Formula, Space group, System, Theory, Maximum PM-phase persistent d-shell moment [μB], Instantaneous d-shell moment (maximum over sites) [μB]
FeNi4, "Immm, No. 71", -1.5% biaxial strain in the (100) plane, PBEsol+DMFT, 2.328, 2.639
TaRhNiMn, "I-4m2, No. 119", -, PBEsol+DMFT, 2.551, 2.982